Within GGA-PBEsol, Cu<sub>4</sub>GeSnTe<sub>6</sub> (No. 8) (-0.5% uniaxial strain along [010]) is found to have a DOS within ~0.4 eV of E<sub>F</sub> of 0.236 states/eV per atom, a strain energy per atom of 0.158 meV/atom and an axial stress under uniaxial loading (tensile positive) of -0.347 GPa.
Al<sub>5</sub>CoNbRu<sub>5</sub> (No. 119) was studied in r2SCAN meta-GGA, where its DOS within ~0.4 eV of E<sub>F</sub> equals 0.531 states/eV per atom.
As<sub>2</sub>Bi<sub>3</sub>SbY<sub>6</sub> (No. 12) (-4.5% uniaxial strain along [100]) was studied in r2SCAN meta-GGA, where its DOS within ~0.4 eV of E<sub>F</sub> equals 0.129 states/eV per atom, its strain energy per atom equals 27.34 meV/atom and its axial stress under uniaxial loading (tensile positive) equals -6.915 GPa.
SnSi2 (Pmna) (+3% uniaxial strain along [010], other dimensions held) was studied in r2SCAN meta-GGA, where its DOS within ~0.4 eV of E<sub>F</sub> equals 0.130 states/eV per atom, its strain energy per atom equals 8.284 meV/atom and its axial stress under uniaxial loading (tensile positive) equals 3.627 GPa.
SiN2O7 (P63/m) was studied in GGA-PBEsol, where its DOS within ~0.4 eV of E<sub>F</sub> equals 0.574 states/eV per atom.
SrPtGa (P213) was studied in vdW-DF-cx, where its DOS within ~0.4 eV of E<sub>F</sub> equals 0.491 states/eV per atom.
S<sub>3</sub>Ta<sub>4</sub>Te<sub>5</sub> (No. 8) was studied in HSE06 hybrid DFT, where its DOS within ~0.4 eV of E<sub>F</sub> equals 0.463 states/eV per atom.
Within N12-SX, Hf<sub>3</sub>Se<sub>3</sub>Te<sub>5</sub>Zr (No. 156) (at 4 GPa) is found to have a DOS within ~0.4 eV of E<sub>F</sub> of 0.162 states/eV per atom.